First-principles data

nitrided SiO2 on Si(001), mean line of the regular Si atoms inside the amorphous SiO2 in a stack by r²SCAN ΔSCF on HSE06 geometries (remark: one small model of the interface; includes this model's interface dipole) → Si 2p core-level binding energy referenced to the VBM of silicon and calibrated against one experimental peak 103.43 eV